Simulation summary

* IrSi (Pnma, no. 62), Si-rich by 0.2 at.%: RPBE + transition-state theory with r2SCAN vibrations (remark: the same calculation in r2SCAN missed its lab check on diffusion in compounds; the perfect crystal would probably distort at 0 K; a lower path may exist; the crystal distorts easily, so it may depend on the cell; may not be converged with the cell's size) Ea of the net-transport (non-tracer) diffusivity of Ir along a at 300 °C 2.78 eV, log₁₀(Da / cm² s⁻¹) for net Ir transport at 100 °C (non-tracer) -41.1, log₁₀(Da / cm² s⁻¹) for net Ir transport at 300 °C (non-tracer) -27.9, log₁₀(Da / cm² s⁻¹) for net Ir transport at 400 °C (non-tracer) -24.3